DFT results

| crystal | space group | system | functional | remark | result |
|---|---|---|---|---|---|
| CoPrSb2 | P4/nmm, #129 | - | DFT (r2SCAN) | another defect is cheaper | energy of the cheapest swap of two unlike atoms 2.83 eV |
| Co3Fe3Si2 | R3m, #160 | neutral Co vacancy defect | DFT (r2SCAN) | - | change of the net moment by a vacancy -2.97 μB |